Simulation summary

WC gives the (001) surface of Li (space group Fm-3m) (6.5 Å film) (remark: doubtful: it includes the strain energy of another functional's geometry) a specific surface energy of 0.50 J/m².
PW91 predicts that an indium dopant on a germanium site (site 2 of 2) in monoclinic ordered Ge0.75Si0.25O2 (space group C2) (site fraction 1/6) has a total spin magnetic moment of the cell of 1 μ_B and a largest atomic spin magnetic moment of 0.262 μ_B.
DFT (PBEsol) gives a zinc dopant on an indium site (site 1 of 2) in monoclinic Al3GaIn2N6 (space group Cm) (site fraction 1/6) a ΔE_sub of 1.15 eV.
PBE+D3(BJ) gives an iron dopant on a gallium site (site 2 of 8) in trigonal Ga8S3Se3Te2 (space group P3m1) (site fraction 1/24) (remark: doubtful: the moment doesn't fit the electron count, so bands are partly filled on this k-mesh) a total spin magnetic moment of the cell of 3.915 μ_B and a largest atomic spin magnetic moment of 2.892 μ_B.
WC predicts that a (110)-oriented surface of tetragonal AuHf2 (space group I4/mmm) (film thickness 9.1 Å) (remark: doubtful: it includes the strain energy of another functional's geometry) has a specific surface energy of 2.10 J/m².
DFT (PBEsol) predicts that monoclinic Co3Fe2 (space group C2/m) has a volume per atom of 10.7 Å³ per atom.
DFT (PBE) predicts that tetragonal CoCuP2Y (space group I-4m2) has a density of electronic states g(E) within roughly 0.2 eV on either side of the Fermi level of 0.346 states/eV per atom, a Voigt–Reuss–Hill shear modulus of 74.21 GPa, an aggregate Young's modulus Y (VRH) of 188.2 GPa, an elastic stiffness coefficient c11 of 240.3 GPa, an elastic stiffness coefficient c12 of 69.02 GPa and an elastic stiffness coefficient c13 of 98.44 GPa.
DFT (r2SCAN) gives monoclinic Ba2CoH6O6 (space group P2_1/c) a computed largest gap near E_F of 1.834 eV and a computed electronic gap between occupied and empty levels of 1.834 eV.
rVV10 gives WMoS4 (space group P-3m1) a unit-cell parameter a of 3.214 Å and a length of lattice vector c of 24.91 Å.
DFT (PBEsol) gives a neutral nickel vacancy in tetragonal CoHfNiSi2 (space group I-4m2) (25-atom supercell, elemental reference states) an energy of formation of 1.14 eV.
DFT (PBEsol) predicts that the (11-20) surface of AgAuSSe (space group R3m) (6.0 Å film) (remark: doubtful) has a density of electronic states g(E) within roughly 0.2 eV on either side of the Fermi level of 0.371 states/eV per atom.
DFT (LDA) gives a neutral bromine antisite on the lead site (site 2 of 3) in trigonal PbBr2 (lead bromide) (space group P3m1) (calculated in a cell of 36 atoms) (remark: doubtful: the moment doesn't fit the electron count, so bands are partly filled on this k-mesh) a total spin magnetic moment of the cell of 0.648 μ_B and a largest atomic spin magnetic moment of 0.183 μ_B.
PBE+D3(BJ) gives a sheet of BiSbSTe2 (space group R3m) (1 layer) an energy of cleavage of 0.44 J/m².
PET-MAD-S 1.6 (machine-learned potential) gives a (0001)-oriented surface of trigonal tellurium (space group P3_221) (film thickness 4.0 Å) a specific surface energy of 0.34 J/m².
DFT (r2SCAN) gives a (001)-oriented surface of tetragonal GaN3Sc2 (space group I4/mmm) (film thickness 6.6 Å) a conduction band minimum below the vacuum level of 2.15 eV.
HSE06@PBE predicts that a neutral Cl vacancy in CsICl2 (space group R-3m) (32-atom cell) (remark: doubtful) has a computed largest gap near E_F of 1.895 eV.
HSEsol gives a (100)-oriented surface of tetragonal Ag2HgSiTe4 (space group I-42m) (film thickness 12.6 Å) a computed direct band gap of 1.515 eV.
hybrid DFT (HSE06) predicts that a (10-10)-oriented surface of hexagonal NaSbSn (space group P6_3mc) (film thickness 7.5 Å) has a workfunction of 3.46 eV.
vdW-DF2 predicts that a (100)-cut slab of VO2 (vanadium dioxide) (approximately 11 Å thick, with S on the outermost O sites) has a density of electronic states g(E) within roughly 0.2 eV on either side of the Fermi level of 0.420 states/eV per atom, a spin polarization around the Fermi energy of 89.39 % and a largest atomic spin magnetic moment of 1.275 μ_B.
DFT (LDA) gives an atomically thin sheet of hexagonal AlN (aluminum nitride) (space group P-6m2) (thickness of 4 layers) (remark: doubtful) a conduction band minimum below the vacuum level of 3.56 eV. In experiments on AlN (P63mc), the electron affinity is 1.9 eV.
DFT (PBE) predicts that a (001)-oriented surface of C49 hafnium disilicide (film thickness 5.5 Å) has a density of electronic states g(E) within roughly 0.2 eV on either side of the Fermi level of 0.478 states/eV per atom.
HSE03 gives I-copper tungsten sulfide a computed direct band gap of 2.472 eV.
DFT (PBE) gives a silicon dopant on an indium site (next to 1 As and 3 P) in rhombohedral ordered InP0.5As0.5 (space group R3m) (site fraction 1/14) a unit-cell parameter a of 4.270 Å and a ⟨d⟩ from the doped site to its 4 NNs of 2.369 Å.
DFT (PBEsol) predicts that a (010)-oriented surface of orthorhombic O4RuW (space group Cmmm) (film thickness 3.4 Å) has a ⟨d_NN⟩ of 1.937 Å, a z_max − z_min of the slab's atomic positions of 2.600 Å and a shortest nearest-neighbor distance of 1.904 Å.